the aqueous cleavage of the Si-O bond of Si(OH)F2-OSi(OH)3 (a cluster model of SiO2) by two HF, 3 further explicit waters, etchant at 1 mol/L, its parts already together, associative path by ωB97M-V/SMD//B3LYP-D4 (remark: this method missed its lab check) -> relative Gibbs energy of intermediate 3 (adduct, 25 °C, separated reactants = 0) -5.4 kJ mol⁻¹, free energy of the adduct INT4 relative to the isolated reactants at 25 °C -18.3 kJ mol⁻¹, free-energy difference at 25 °C (fifth transition state, with Si–O cleavage, minus separated reactants) 4.5 kJ mol⁻¹, product-complex free energy at 25 °C, referenced to the free reactants -7.7 kJ mol⁻¹
aqueous etch step in which acetic acid breaks the Mo-O bond of the MoO$_{3}$ model cluster MoO$_{2}$(OH)-OMoO$_{2}$OH, 3 added explicit waters, c(etchant) = 1 mol/L, via initial addition of the new group to the metal by ωB97M-V/C-PCM//B3LYP-D4 (remark: this method missed its lab check; includes the metal's uptake of water; the metal may hold too few waters; forms with a further bridge, which can be much lower, were left out) -> Gibbs energy ΔG at 25 °C of the third intermediate referenced to the separated reactants (uncleaved bond, new ligand other than water at the metal centre) -14.5 kJ mol⁻¹, product-complex free energy at 25 °C, referenced to the free reactants 2.4 kJ mol⁻¹
Si–O bond cleavage in water of the SiON model cluster Si(NH$_{2}$)$_{3}$–OSiH$_{3}$ by F⁻ accompanied by NH$_{4}$⁺, 3 more waters included explicitly, 1 mol dm⁻³ etchant with its components already associated, proceeds associatively by ωB97M-V/SMD//B3LYP-D4 (remark: this method missed its lab check) -> relative Gibbs energy of intermediate 3 (adduct, 25 °C, separated reactants = 0) -26.7 kJ mol⁻¹, ΔG(isolated reactants → Si–O cleavage TS4) at 25 °C 32.5 kJ mol⁻¹, product-complex free energy at 25 °C, referenced to the free reactants -10.0 kJ mol⁻¹
splitting of the silicon model compound Si(SiH$_{3}$)(OH)$_{2}$-SiH$_{3}$ at the Si-Si bond by the HF$_{2}$⁻ anion in water, microsolvated by 4 extra waters, 1 mol/L etchant, associative route by PBE0-D3(BJ)/SMD//B3LYP-D4 (remark: this method missed its lab check) -> relative Gibbs energy of IM3 at 25 °C (bond broken, new group bound to the center, separated reactants = 0) 29.6 kJ mol⁻¹, product-complex free energy at 25 °C, referenced to the free reactants -86.4 kJ mol⁻¹